RhPd$_{5}$V$_{2}$ [I4/mmm, tetragonal] by LDA (remark: doubtful: it includes the strain energy of another functional's geometry) -> formation energy -0.21 eV/atom
GeCl3 [R-3] by optB88-vdW -> formation energy -1.04 eV/atom
AuMgP [P4/nmm, tetragonal] by r2SCAN -> formation energy -0.26 eV/atom
ZrHf$_{2}$Mg [P4mm, tetragonal] by LDA -> formation energy 0.02 eV/atom
ordered YAs$_{0.25}$Sb$_{0.75}$ [Cmmm, orthorhombic] by PBEsol -> formation energy -1.28 eV/atom
Rb2YScS4 [P-3m1] by MS-PBEl -> formation energy -1.85 eV/atom
ThBaRb$_{2}$S$_{4}$ [P2/m, monoclinic] by PET-OMat-S+D3(BJ) (machine-learned potential) -> formation energy -1.89 eV/atom
CdHgSTe [R3m, rhombohedral] by r2SCAN -> formation energy -0.38 eV/atom